Crystal, Space group, System, Theory, Remark, Result
strontium titanium oxide, "Pm3̄m, no. 221", "(110) face, cubic perovskite structure, 16.6 Å slab, relaxed in the 1×1 cell, a cut that shares one atomic plane's atoms between the two sides, with O outermost on both sides, for the outermost O atom", r2SCAN, "in r2SCAN the structure is unstable, or nearly so, even before it's strained; may depend on the slab's thickness", out-of-plane displacement Δz from the bulk site (positive outward) -0.33 Å; lateral displacement relative to the bulk-terminated position 0.23 Å; q_Bader -1.17 e; shortest O-Ti interatomic distance 1.74 Å
polar orthorhombic (Pca21) Hf₀.₅Zr₀.₅O₂ with N on 3.12% of the anion sites and compensating vacancies on 1.56% of the O sites, -, "epitaxially strained to the (001) plane of the polar phase at -2% biaxial strain, in its own lowest-energy orientation, single Hf₁₆Zr₁₆O₆₁N₂ SQS", PBEsol, not checked against measurements, shortest pseudocubic lattice parameter 4.935 Å; intermediate pseudocubic lattice parameter 5.134 Å; largest pseudocubic lattice parameter 5.263 Å
IrSi, Pnma, "Ru migration by the vacancy mechanism, on Ir's site, paired with a vacancy of Ir, axes b < a < c, rich limits set by the pure elements or spontaneous vacancies, ignoring other compounds", r2SCAN, this method missed its lab check; an upper bound; diffusion in real samples may be far faster, "activation energy of diffusion with equilibrium vacancies, Ir-rich 4.71 eV; activation energy of diffusion with equilibrium vacancies, Si-rich 3.24 eV"
BN, F-43m, "Si on B's site next to a vacancy of B, charge -2, Cs symmetry", RPBE at r²SCAN's lattice, -, length of the shortest Si–N bond at the defect center 1.608 Å
N dangling bond (backed by three Ga) near the interface of Si3N4 on the polar faces of Al0.25Ga0.75N, -, "0.9 Å into the Al0.25Ga0.75N from interface 2, the N face, (000-1), of Al0.25Ga0.75N against Si3N4, total charge 0, reaction: N• + H2 → N-H + H", r²SCAN+rVV10, one path at one site in one model; not checked against measurements, reaction energy at infinite separation of reactants and products 0.03 eV
β-Si₃N₄(0001) surface with 6.0 NH₂ and 6.0 NH groups per nm², -, "etch step (*N)2(*NH)Si(NH2) + HCl(g) + H2O(g) → (*N)2(*NH)SiCl + H2O(g) + NH3(g) (HCl replacing NH2, with H2O as the proton's relay), in-plane supercell area: 1.50 nm2", r²SCAN+rVV10, -, "ΔE_ZPE for the reaction, from isolated reactants to isolated products 0.06 eV"
gaseous SiMe(OSiH3), -, name: methyl(siloxo)silicon, binary-encounter-Bethe (BEB) theory on G0W0 levels//ωB97X-D3(BJ), not checked against measurements, electron energy at the peak of the ionisation cross section 68 eV
"surface-fluorinated α-Al₂O₃(0001), 10.2 F nm⁻²", -, "reaction Al* + 3 F* + 2 CH3SH(g) → Al vacancy + AlF(SCH3)2(g) + 2 HF(g) at a top Al atom (originally bonded to 3 F and 3 O), after surface restructuring, in a cell of 1.37 nm²", ωB97M-V//r²SCAN+rVV10, "r2SCAN+rVV10 missed its lab check on which materials etch; the surface has many rebuilt forms, and lower ones may exist", energy of the overall reaction per atom removed 6.17 eV
ordered Hf₀.₅Zr₀.₅O₂, "Pc, no. 7", "Si-vacancy pair (Si_Hf–V_O), polar orthorhombic phase, Hf and Zr in alternate (001) planes, charge +1, spin 1/2, on the O site with 2 Hf and 2 Zr at a mean 2.19 Å, about C1 symmetry, nucleus: Zr with 6 O at 2.06 to 2.27 Å, 3.4 Å from the atom with the most spin", HSE06, "hardly checked against measurements for such a metal; this charge is never the stable one; the orbital term is left out, and may be large; the isotropic part lacks core polarization", Zr-91 spin-dipolar hyperfine constant A_dip (A∥ = A_iso + 2A_dip) -8.69 MHz
scission of surface-bound CCHCC into surface-bound CHC and C2 on Ir(100), -, -, harmonic transition-state theory on RPBE//rev-vdW-DF2, -, "log₁₀ of the forward rate constant kf (s⁻¹) at 200 °C -1.8; log₁₀ of the forward rate constant kf (s⁻¹) at 300 °C 0.9; log₁₀ of the forward rate constant kf (s⁻¹) at 400 °C 2.8; log10(k_rev/s⁻¹) at 300 °C, per site at unit coverages 1.0"
aluminum antimonide, "F4̄3m, no. 216", "Zn interstitial at the Al-core 30° Shockley partial dislocation, Burgers vector 1/6⟨112⟩, line along ⟨110⟩, glide plane (111), core structure: glide set, with its core atoms paired along the line, one defect per 17.5 Å of line", dielectric-dependent r²SCAN hybrid on r²SCAN geometries, the same calculation in r2SCAN missed its lab check in Si, "dislocation binding energy of the defect with charge 0, positive if attractive 0.48 eV"
"polar orthorhombic (Pca21) HfO2 with La on 6.25% of the cation sites, compensating vacancies on 1.56% of the O sites and uncompensated vacancies on 1.56% of the O sites", -, "stress-free, one quasi-random Hf30La2O62 cell, uniform polarization reversal through the tetragonal structure", r²SCAN+rVV10, the tetragonal structure is distorted, volume per cation at the transition state 33.99 Å^3; calculated bandgap (at the transition state) 1.07 eV
a-In–Ga–Zn–O with cation ratio In:Ga:Zn = 2:3:1, -, "O atom (neighbours Ga at 1.85 Å (which has 4 O), Zn at 2.02 Å (4 O), Ga at 2.15 Å (6 O), In at 2.17 Å (5 O); 3.77 Å from the defect) at an O vacancy (charge +2; the missing O was bonded to 1 In, 2 Ga and 1 Zn; nearest metals In at 2.0 Å, Ga at 2.0 Å, Zn at 2.2 Å, Ga at 2.4 Å and Ga at 3.4 Å), broadened by 1 eV, energy scale aligned to the experimental peak of ZnO", r²SCAN with a full core hole, not checked against measurements; a learned potential made the glass; includes a lasting rearrangement of the glass, O K-edge XAS cross section at the maximum of the sole peak 1.44 Mb
W(110)/m-HfO₂(010)/W(110) (+5.6 O/nm²), -, W atom (bonded to 1 O at 1.99 Å and 10 W at 2.64 to 3.28 Å; 2.3 Å from the defect's centre; in the electrode's outer plane) at an O vacancy (1.8 Å into the monoclinic HfO2(010) from the electrode's outer plane) in a stack, LAK ΔSCF on r²SCAN geometries, atoms' shifts narrowly missed their lab check; one small model of the interface, Fermi-level-referenced W 4f7/2 binding energy (calibrated with one measured line) 31.39 eV; W 4f core-level shift relative to the mean binding energy inside the defect-free electrode 0.23 eV
ferroelectric Pca2_1 Hf₀.₅Zr₀.₅O₂(001) film sandwiched between Ti-terminated TiN(111) electrodes under short-circuit conditions, -, "8-cation-plane film, ordered alloy, TiN (rock salt) strained in-plane to the film, abrupt interfaces, single domain, P referenced to cubic fluorite, Pt replacing the metal in the electrode's interfacial plane at the top interface, P pointing toward the top interface", LDA on r²SCAN+rVV10 geometries, not checked against measurements; an electrode reconstructed; the reference film became distorted at an interface, modification-induced shift of the top electron barrier height relative to the unmodified interface 2.15 eV
OsAl, Pm-3m, "Si migration by the vacancy mechanism, starting from Si on Os's site and a vacancy of Os, whose lowest pair has Si moved to Al's site, rich limits set by the pure elements or spontaneous vacancies, ignoring other compounds", r2SCAN, this method missed its lab check; an upper bound; diffusion in real samples may be far faster, "activation energy of diffusion with equilibrium vacancies, Os-rich 2.93 eV; activation energy of diffusion with equilibrium vacancies, Al-rich 2.04 eV"
m-zirconium oxide, -, "Mn-on-Zr substitution, charge +2, spin 1/2, about C1 symmetry, nucleus: O with 1 Mn at 2.00 Å and 2 Zr at 2.33 to 2.50 Å, 2.0 Å from the atom with the most spin", PBEsol on HSE06 geometries, the ground state is unsure; may be spin-contaminated, "isotropic hyperfine parameter a for ¹⁷O 27.7 MHz; axial component of the ¹⁷O hyperfine tensor, (A∥ − A_iso)/2 72.7 MHz; e²qQ/h for ¹⁷O -6.00 MHz; ∫(ρ↑ − ρ↓) dV over the atom's Voronoi cell -0.685 electrons"
Be-doped polar orthorhombic Hf₀.₅Zr₀.₅O₂ (Pca2₁) with Be on 3.12% of cation sites and charge-compensating vacancies on 1.56% of O sites, -, "epitaxially strained to the (111) plane of the polar phase at 0% biaxial strain, in its own lowest-energy orientation, single Zr₁₆Hf₁₅BeO₆₃ SQS", PBEsol, not checked against measurements, total energy difference with respect to the Pca2_1 ferroelectric film 0.0 meV per formula unit
N diffusion along the coincidence interface of Mo(110) with bcc Ta(110), -, "surface cell ratio 9:8, misorientation 19.5°, Ta strain ε1 = 1.1%, ε2 = 1.1%", r2SCAN, "this method missed its lab check; an idealized interface; metastable, as the host can rebuild around the defect; the defect probably lies lower away from the interface; an atom of the conductor has entered the other material", energy barrier for interstitial nitrogen migration parallel to [1̄11] 1.47 eV; energy barrier for interstitial nitrogen migration parallel to [11̄2] 1.51 eV
"wurtzite GaN alloyed with Be and Ge at 12.5% and 12.5% of the cation sites, respectively", -, "cell and ions relaxed to zero stress, one Ga₃₆Be₆Ge₆N₄₈ SQS cell, single ferroelectric domain", r2SCAN, the same calculation in r2SCAN+rVV10 missed its lab check, "piezoelectric charge constant d33 1.9 pm/V; piezoelectric charge constant d31 -1.0 pm/V; piezoelectric charge constant d15 -2.2 pm/V; substrate-clamped piezoelectric response d33,f along c 1.40 pm/V"
"hydroxylated monoclinic HfO2(-111), with 2.3 terminal OH and 2.3 bridging OH per nm²", -, "loss peak (mostly the O-H stretch of hydrogen-bonded OH bonded to two Hf) in the infrared difference spectrum (after less before, reacting groups only, field normal to the surface, 20 cm-1 line width) of the step O-H* + TaCl5 → O-TaCl4* + HCl, 1.3 nm² cell", r²SCAN+rVV10, such values missed their lab check in r2SCAN+rVV10; the product may have lower forms, wave number (harmonic) 3109 1/cm
ordered GeSe₀.₂₅S₀.₇₅, "P1̄, no. 2", "O-on-S substitution, ordered-alloy cell, site 2i, Ge coordination number 3, mean interatomic distance to these Ge atoms 2.43 Å", r²SCAN+rVV10, -, "net atomic charge of O from Bader analysis, defect charge state 0 -1.27 e; net atomic charge of O from Bader analysis, defect charge state -2 -1.28 e"
silicon carbodiimide nitride, "Aea2, no. 41", "Ir-on-C substitution, for atomic reservoirs at Δμ(Ir) = 0 eV and Δμ(C) = 0 eV, zero being the pure element", r²SCAN with HSE06 band edges, the host itself is unstable; the chemical potentials are unsure; not converged with the cell's size; the defect may not keep this charge in a larger cell; an unsure finite-size correction; not checked against measurements, charge-state +3 formation energy (EF at the VB maximum) 3.98 eV
a-In–Ga–Zn–O with cation ratio In:Ga:Zn = 4:2:3, -, "In atom (bonded to 5 O; to 6 O without the defect; 2.45 Å from the defect) at an O vacancy (charge +2; the missing O was bonded to 4 In; nearest metals In at 2.3 Å, In at 2.5 Å, In at 2.6 Å, Zn at 3.2 Å and In at 3.4 Å)", r2SCAN, "such values missed their lab check, which had only other elements; a learned potential made the glass", ¹¹⁵In quadrupolar coupling constant C_Q 232 MHz; quadrupolar asymmetry parameter ηQ 0.28